RuPtNi2Si4 (space group Pm) (uniaxial strain ∥ [100]: +1.5%) was studied in PBE, where its longest distance from Pt to its first shell of neighbours equals 2.903 Å and its mean transverse strain equals -0.606 %.
Within r²SCAN, Pt2GeSi (space group Pmc21) (-3% biaxial strain in the (001) plane) is found to have a longest distance from Pt to its first shell of neighbours of 3.065 Å and a strain normal to the (001) plane of 3.734 %.
PtNi3Si4 (space group R3) (-4.5% equibiaxial strain in (0001)) was studied in PBEsol (remark: doubtful), where its longest distance from Pt to its first shell of neighbours equals 2.858 Å.
Co2CuPtAl4 (space group P1) (uniaxial strain ∥ [001]: -0.8%) was studied in r²SCAN, where its longest distance from Pt to its first shell of neighbours equals 2.981 Å and its mean transverse strain equals 0.245 %.